[DFT-LDA] Mg2Cd2Zn2SO5 (C2) (remark: doubtful: it includes the strain energy of another functional's geometry): ΔH_f = -1.67 eV atom⁻¹
[DFT (PBEsol)] MgZr3 (Pmmn): ΔH_f = 0.04 eV atom⁻¹
[DFT (PBEsol)] KRb2Cu3P2 (R-3m): ΔH_f = -0.27 eV atom⁻¹
[r2SCAN meta-GGA] Ti4Mo3Ir (Pmmm): ΔH_f = -0.35 eV atom⁻¹
[SOGGA] Ti3Nb3Pt2 (Pmm2): ΔH_f = -0.59 eV atom⁻¹
[HSE06 hybrid DFT] NbIr3Si4 (R3): ΔH_f = -0.61 eV atom⁻¹
[DFT (PBEsol)] SnPb3Ge4 (P3m1): ΔH_f = 0.25 eV atom⁻¹
[WC] SrSnO2 (Pmmn): ΔH_f = -2.09 eV atom⁻¹
[r2SCAN meta-GGA] Ca2Zn2In (Immm): ΔH_f = -0.40 eV atom⁻¹
[r2SCAN+rVV10] SnZnO2 (P6_3mc): ΔH_f = -1.27 eV atom⁻¹
[revTPSS] YSc2Cu3O6 (C2/m) (remark: doubtful: it includes the strain energy of another functional's geometry): ΔH_f = -2.30 eV atom⁻¹
[LAK] Rb2NaAgTiSe4 (C222): ΔH_f = -1.22 eV atom⁻¹
[r2SCAN meta-GGA] Cd2OS (I-42d): ΔH_f = -0.97 eV atom⁻¹
[r2SCAN+rVV10] HfPdAgAl (F-43m): ΔH_f = -0.49 eV atom⁻¹
[PET-OMat-S (machine-learned potential)] TaSi5C6 (P3m1): ΔH_f = -0.13 eV atom⁻¹
[HSE06 hybrid DFT] MoAs2 (P-6m2): ΔH_f = -0.25 eV atom⁻¹
[r2SCAN+SOC] LuTi2AlGa3 (Fmm2): ΔH_f = -0.56 eV atom⁻¹
[PET-OMat-S (machine-learned potential)] CaInAuAl (Cmc2_1): ΔH_f = -0.54 eV atom⁻¹
[DFT-LDA] PbCd3Se2Te2 (Cm): ΔH_f = -0.36 eV atom⁻¹
[DFT (PBEsol)] Mg3Zn2S2SeTe2 (Cm): ΔH_f = -0.87 eV atom⁻¹
[DFT (PBEsol)] HfMo3CN3 (Amm2): ΔH_f = -0.61 eV atom⁻¹
[r2SCAN+rVV10] SiO2 (I-42d) (remark: doubtful: it includes the strain energy of another functional's geometry): ΔH_f = -3.07 eV atom⁻¹; vs expt.: SiO2 (phase not stated): formation enthalpy -910.7 kJ/mol (298 K)
[LAK] Sc3S2 (R-3m) (remark: doubtful: it includes the strain energy of another functional's geometry): ΔH_f = -1.61 eV atom⁻¹
[r2SCAN+rVV10] AuCu6Si (P-6m2) (remark: doubtful: it includes the strain energy of another functional's geometry): ΔH_f = -0.03 eV atom⁻¹